Simulation summary

We ran LAK on r2SCAN geometries on an In atom (bonded to 5 O; 3.54 Å from the defect) at interstitial H (charge -1; as a hydroxyl; nearest metals Ga at 2.3 Å, Ga at 2.7 Å, Ga at 2.7 Å, Ga at 2.7 Å and In at 2.8 Å) in amorphous In-Ga oxide (In:Ga = 1:5) (remark: such values missed their lab check, which had only other elements; a learned potential made the glass; metals trap two of the electrons, and in HSE06 such forms are almost never as stable as charge +1; includes a lasting rearrangement of the glass) and found that its ¹¹⁵In NQCC (C_Q) is -201 MHz.